Simulation summary

ZrGeO$_{4}$ (zirconium orthogermanate) (space group No. 31) (-1.5% (100) biaxial strain) was studied in DFT (LDA), where its calculated E$_{g}$ equals 2.15 eV.

Within DFT-PBE, a sheet of WMoS4 (+1.5% uniaxial strain along a shortest lattice vector, other dimensions held) is found to have an electron band mass of 0.38 m0.

Se$_{2}$Te$_{2}$VW (space group No. 156) was studied in rev-vdW-DF2, where its V/N equals 22.8 Å3/atom.

Within SevenNet-l3i5 (machine-learned potential), RbSbF$_{6}$ (rubidium hexafluoroantimonate) (space group No. 148) is found to have a wavenumber of the lowest-lying optical phonon at the Brillouin zone centre (negative if imaginary) of 48.34 1/cm.